Relaxed structures from a DFT study of the aqueous oxidation of the Si-Sb bond of Si(OH)3-SbH2 (a cluster model of antimony-doped silicon) by HO2⁻; 3 further explicit waters, multistep oxidation

They can include metastable forms and fragments. Learned potentials proposed many of the starting structures.

The reactants' complex (12 H, 8 O, 1 Sb and 1 Si atoms, charge -1, singlet), relaxed in B3LYP-D4 in a continuum of water:
22
pbc="F F F"
O -1.427 -1.405 -1.252
Si 0.063 -0.664 -1.152
O 0.64 -0.706 0.338
O 1.065 -1.517 -2.171
Sb -0.255 1.79 -1.972
O -2.36 -0.763 1.317
O -1.229 -1.235 2.084
O 2.933 -1.934 0.922
O -1.906 1.875 1.49
O 0.807 1.616 1.6
H -1.969 -1.238 -0.448
H -2.274 0.233 1.391
H 0.896 -1.447 -3.122
H -0.224 1.323 -3.629
H 1.441 2.081 -1.978
H -0.457 -1.085 1.441
H 3.11 -2.543 0.189
H 2.074 -1.488 0.675
H -0.913 1.862 1.537
H -2.098 2.252 0.617
H 0.816 0.747 1.098
H 1.266 2.245 1.024

The products' complex (12 H, 8 O, 1 Sb and 1 Si atoms, charge -1, singlet), relaxed in B3LYP-D4 in a continuum of water:
22
pbc="F F F"
O -1.755 -0.571 1.435
Si -0.914 -0.96 0.065
O 0.648 -0.629 0.176
O -1.255 -2.585 -0.043
Sb -0.852 1.284 -2.401
O -1.588 -0.224 -1.241
O 1.2 1.867 0.784
O 2.224 -0.971 -1.93
O 2.049 -1.682 2.159
O -1.097 1.983 2.264
H -1.585 0.339 1.778
H 1.024 0.907 0.524
H -0.933 -3.035 -0.836
H -2.35 1.399 -3.245
H -0.24 0.207 -3.606
H 1.066 2.366 -0.037
H 1.613 -0.844 -1.145
H 1.716 -0.636 -2.684
H 1.495 -1.288 1.42
H 1.486 -1.623 2.945
H -1.694 2.639 1.875
H -0.257 2.057 1.741

An intermediate (12 H, 8 O, 1 Sb and 1 Si atoms, charge -1, singlet), relaxed in B3LYP-D4 in a continuum of water:
22
pbc="F F F"
O 1.899 -2.135 1.103
Si 1.2 -0.584 0.711
O 2.681 0.218 0.817
O 0.772 -1.13 -0.838
Sb -0.562 -0.89 2.679
O 0.275 0.954 0.453
O 0.819 1.847 -0.593
O -0.645 1.35 -2.867
O -2.431 1.083 0.21
O -1.821 -0.859 -1.713
H 2.297 -2.176 1.984
H 2.613 1.16 0.602
H 1.135 -2.006 -1.038
H 0.67 -1.29 3.814
H -0.613 0.729 3.256
H 0.295 1.605 -1.402
H -0.071 1.077 -3.599
H -1.126 0.529 -2.599
H -2.806 0.778 1.05
H -1.45 1.075 0.356
H -0.918 -1.054 -1.364
H -2.211 -0.28 -1.021
